DFT results

- NiPS [P21/c]: HSE12s density of states N(E) averaged over approximately EF ± 0.4 eV 0.444 states/eV per atom
- NiBi2 (110) surface [No. 205], 9.2 Å thick: rev-vdW-DF2 density of states N(E) averaged over approximately EF ± 0.4 eV 0.611 states/eV per atom
- CoZnSb [F-43m], P substituting for Sb, 1 in 8: DFT (r2SCAN) density of states N(E) averaged over approximately EF ± 0.4 eV 0.695 states/eV per atom
- Ta2NbWC3 (11-20) surface [No. 160], 7.7 Å thick: hybrid DFT (HSE06) calculated electronic band gap 0.00 eV
- Zn6S2SeTe3 [No. 8]: PBEsol0 calculated widest DOS gap near the Fermi level EF 2.298 eV, calculated E_LUMO − E_HOMO 2.298 eV
- V3CrSnTe8 [No. 160], neutral Te vacancy (next to 1 Sn and 3 V), supercell of 26 atoms: DFT (PBEsol) (remark: doubtful: this method may have relaxed the cell to another structure than the given one) density of states N(E) averaged over approximately EF ± 0.4 eV 0.498 states/eV per atom, electron spin polarization in an energy window around EF 28.67 %, total magnetic moment per cell 10.91 μ_B
- thortveitite (Sc2Si2O7), substitutional C on the Si site, on 1 of 6 sublattice sites: PET-OMAD-S (machine-learned potential) ΔE_sub 6.01 eV
- Al5Ge [No. 65], neutral Ge-on-Al antisite (site 3 of 3), supercell of 36 atoms: optB86b-vdW density of states N(E) averaged over approximately EF ± 0.4 eV 0.404 states/eV per atom
- Zr2Si [No. 140]: DFT (r2SCAN) density of states N(E) averaged over approximately EF ± 0.4 eV 0.498 states/eV per atom
- Sn3Si6C [Imm2], (100) surface, 7.8 Å film: r2SCAN+SOC density of states N(E) averaged over approximately EF ± 0.2 eV 0.168 states/eV per atom
- Y2Ni2Te [P-6m2], (11-20) surface, 8.0 Å film: DFT (r2SCAN) density of states N(E) averaged over approximately EF ± 0.2 eV 0.722 states/eV per atom
- TaS2 [No. 166], substitutional W on the Ta site, on 1 of 8 sublattice sites: GAM (remark: doubtful: it includes the strain energy of another functional's geometry) ΔE_sub 1.67 eV
- W2Mo3S4Se6 [Cm]: HSE12s reciprocal of the direction-averaged inverse hole effective mass 0.746 m₀
- FeSn2 [No. 69], substitutional Pb on the Fe site, on 1 of 12 sublattice sites: DFT (LDA) density of states N(E) averaged over approximately EF ± 0.4 eV 0.743 states/eV per atom, electron spin polarization in an energy window around EF -3.61 %, total magnetic moment per cell 1.371 μ_B, largest on-site spin moment 1.903 μ_B
- YSc2Te4 (001) surface [No. 12], 6.4 Å thick: DFT (r2SCAN) average distance from each atom to its closest neighbor 2.740 Å, slab thickness between the outermost nuclei 5.735 Å, minimum distance between any two atoms 2.628 Å
- H3CdSI3 [No. 1], freestanding sheet, 2 layers thick: PET-OMAD-S+D3(BJ) (machine-learned potential) energy of cleavage 0.23 J/m²
- BaCaMn2O5 [No. 123]: DFT (r2SCAN) (remark: not the ground state) magnetic moment per atom 0.89 μB/atom
- BaMgGa [No. 129], substitutional Si on the Ga site, on 1 of 8 sublattice sites: optPBE-vdW density of states N(E) averaged over approximately EF ± 0.4 eV 0.705 states/eV per atom
- MgCo3Al2 [P4/mmm], (110) surface, 4.0 Å film: DFT (PBEsol) average distance from each atom to its closest neighbor 2.420 Å, slab thickness between the outermost nuclei 2.930 Å, minimum distance between any two atoms 2.339 Å
- In4Bi2SeS7 [No. 8]: SevenNet-0 (machine-learned potential) E_f -0.45 eV atom⁻¹
- Au2Ga2Sb [No. 194]: LDA (VWN) density of states N(E) averaged over approximately EF ± 0.4 eV 0.364 states/eV per atom
- Sc2Pd2Ge [C2/c]: DFT (PBEsol) volume per atom 17.2 A^3/atom
- Zr3PdPt3As4 [No. 8]: DFT (r2SCAN) average electron effective mass 0.35 m₀
- γ-TiAl, substitutional Na on the Ti site, on 1 of 16 sublattice sites: DFT (r2SCAN) a-axis lattice constant 2.832 Å, cell parameter along the c axis 4.056 Å, average distance from the dopant site to its 12 nearest neighbors 2.895 Å, relative change in volume per atom 1.306 %